Computed values

We ran DLPNO-CCSD(T)/CBS//B3LYP-D4 plus ωB97M-V/SMD solvation on the aqueous-phase reaction between H2O and GeH3(GeH3) forming GeH4 and GeH3(OH) (solutes in molecular (undissociated) form, 1 M in pure water, implicit solvation only) (remark: checked against only a few measurements) and found that its Gibbs energy of reaction at 25 °C is 9.5 kJ/mol.